According to r²SCAN, TaNb2Ti2N5 (P3m1) has an electronic density of states near the Fermi level (within about 0.2 eV) of 0.487 states/eV per atom. According to r²SCAN+SOC, ScAuAg (I4mm) (-2% uniaxial strain along [110]) has an electronic density of states near the Fermi level (within about 0.2 eV) of 0.340 states/eV per atom, an average Fermi velocity of 5.667 10⁵ m/s, an energy difference ΔE with respect to the unstrained lattice of 4.357 meV atom⁻¹ and a stress along the uniaxial loading direction (positive for tension) of -3.835 GPa. At the HSE06 level, HfZrCo2Zn (Imm2) (+0.75% uniaxial strain along [010]) shows an electronic density of states near the Fermi level (within about 0.2 eV) of 0.533 states/eV per atom, an energy difference ΔE with respect to the unstrained lattice of 0.533 meV atom⁻¹ and a stress along the uniaxial loading direction (positive for tension) of 1.515 GPa. At the TPSS level, 4H-silver (P63/mmc) (+2% biaxial strain in the (0001) plane, other dimensions held) shows an electronic density of states near the Fermi level (within about 0.2 eV) of 0.282 states/eV per atom and an average Fermi velocity of 13.47 10⁵ m/s.